Ce₂ONS (space group P3m1) by r²SCAN => formation energy from the elements -2.68 eV per atom
Hf₄V₃Mn₅ (space group Amm2) by r²SCAN => formation energy from the elements -0.17 eV per atom
PdPt₄Zn₂ (space group R3̄m) by r²SCAN => formation energy from the elements -0.35 eV per atom
ZrCoBC (space group P4/nmm) by r²SCAN => formation energy from the elements -0.63 eV per atom
ScZr₂Fe (space group Pnma) by r²SCAN => formation energy from the elements 0.06 eV per atom
C11H13N5O5 (space group P1) by r2SCAN+rVV10 => formation energy from the elements -0.38 eV per atom
InCl5 (space group P2/m) by r2SCAN+rVV10 => formation energy from the elements -0.97 eV per atom
V₃WMo₈ (space group Immm) by r²SCAN => formation energy from the elements -0.11 eV per atom
Sr₂CoPdO₆ (space group P1̄) by r2SCAN+U => formation energy from the elements -1.76 eV per atom
Cu₆ZnAl₅ (space group Immm) by r²SCAN => formation energy from the elements -0.18 eV per atom
CdPa₄O₁₀ (space group I4/m) by r²SCAN => formation energy from the elements -3.56 eV per atom
Nb₈Ga (space group Fmmm) by r²SCAN => formation energy from the elements -0.06 eV per atom
Zr₂TiNi₂Pd₂As₄ (space group Pm) by r²SCAN => formation energy from the elements -0.82 eV per atom
La2ZnGa7 (space group P-4m2) by r²SCAN => formation energy from the elements -0.57 eV per atom
Fr₂S₂O₆ (space group P6₃mc) by r²SCAN => formation energy from the elements -1.75 eV per atom
Ba4RhI5 (space group C2/m) by r2SCAN+rVV10 => formation energy from the elements -1.56 eV per atom
SiP₂O₇ (silicon pyrophosphate) (space group P6₃/m) by r²SCAN => formation energy from the elements -2.50 eV per atom
Ce4WO10 (space group I4/m) by r2SCAN+U => formation energy from the elements -3.35 eV per atom
La3Ru2In2 (space group Pnma) by r²SCAN => formation energy from the elements -0.50 eV per atom
Sc₂PtAu (space group Fm3̄m) by r²SCAN => formation energy from the elements -1.07 eV per atom
Tl₃Pb₂Br₈ (space group C2/m) by r2SCAN+rVV10 => formation energy from the elements -0.84 eV per atom
K₂Na₂ThO₄ (space group C2/m) by r²SCAN => formation energy from the elements -2.32 eV per atom
BaSr₂In₂ (space group P4/mbm) by r²SCAN => formation energy from the elements -0.43 eV per atom
Sc₂O₂Te (space group P6₃/mmc) by r²SCAN => formation energy from the elements -2.95 eV per atom